DFT results

Q: What does DFT (r2SCAN) give for magnesium tin nitride in I41/amd, tetragonal?
A: The density is 6.36 g/cm³, the energy above competing phases is 89 meV/atom and the cohesive energy is 4.05 eV/atom.

Task: estimate the r2SCAN+D4 result for tungsten diselenide in R3m, rhombohedral.
Answer: density 8.69 g/cm³ and energy above competing phases 13 meV/atom
When WSe2 (hexagonal, P63/mmc) is measured, the density is 9 g/cm³.

Q: What does DFT (PBEsol) give for MgB2C2 in Pnnm, orthorhombic?
A: The density is 2.54 g/cm³.

Task: estimate the r2SCAN+D4 result for CN2S2Cl2 in C2/m, monoclinic.
Answer: density 1.89 g/cm³

Task: estimate the r2SCAN+rVV10 result for Rb4CdI6 in Im-3m.
Answer: density 3.78 g/cm³, energy above competing phases 53 meV/atom and cohesive energy 2.61 eV/atom

Task: estimate the DFT (r2SCAN) result for sodium lutetium sulfide in R-3m, rhombohedral.
Answer: density 5.04 g/cm³, energy above competing phases -175 meV/atom and cohesive energy 4.93 eV/atom

Task: estimate the DFT (r2SCAN) result for RbTl4F5 in I4/m, tetragonal.
Answer: density 7.61 g/cm³, energy above competing phases 46 meV/atom and cohesive energy 3.38 eV/atom

Task: estimate the r2SCAN+U result for lithium vanadium oxyphosphate in Cmme, orthorhombic.
Answer: density 3.21 g/cm³